Simulation summary

## cesium gold iodide (Cs3AuI2) (I4/mmm), at the lattice parameters of Rb3AuI2
HISS+SOC results
calculated lowest direct band-gap energy E_dir: 3.208 eV

## Ge2As2Te5 (P-3m1)
CAM-B3LYP results
calculated lowest direct band-gap energy E_dir: 2.476 eV

## scandium bismuth selenide (ScBi3Se6) (R3m)
GW (G₀W₀@PBEsol) results
calculated lowest direct band-gap energy E_dir: 1.024 eV

## Al3In3NP5 (P3m1)
HISS results
calculated lowest direct band-gap energy E_dir: 0.657 eV
harmonic average of the effective mass of holes over crystal directions: 0.332 mₑ

## beryllia (F-43m), at a pressure of 8 GPa
B3PW91 results
calculated lowest direct band-gap energy E_dir: 10.17 eV
observed: BeO (P63mc) at ambient pressure: band gap = 10.59 eV (ground-state structure, not zinc-blende)

## zincblende indium(III) phosphide, +1.2% shear, axes [110] and [001]
r2SCAN results
calculated lowest direct band-gap energy E_dir: 0.987 eV
observed: unstrained InP (sphalerite, F-43m): band gap = 1.35 eV (at Γ)

## PbNa2OTe (P4/mmm)
GW (G₀W₀@r²SCAN) results
calculated lowest direct band-gap energy E_dir: 0.391 eV
median of the energy distribution of optical transitions: 2.606 eV

## In3O4I (P4/mmm)
HSE06 results
calculated lowest direct band-gap energy E_dir: 1.236 eV